crystal & case & method & remark & total adsorption energy of both molecules before reaction, negative if bound [eV] \\
\hline
OH-terminated a-SiO$_2$, 4.1 OH/nm² & etch step (*O)3Si(OH) + HF(g) + NH3(g) → (*O)3SiF + H2O(g) + NH3(g) (HF replacing OH, with NH3 as the proton's relay), at a site where one Si atom starts bonded to O at 1.60, O at 1.63, O at 1.64, O at 1.64 Å, 1.45 nm² cell & rev-vdW-DF2//r2SCAN+rVV10 & not checked against measurements; a proton is already shared or passed in the adsorbed state; one patch of a glass that a learned potential made; one site of one small amorphous model; the surface is metastable, as it has a lower form & -1.82 \\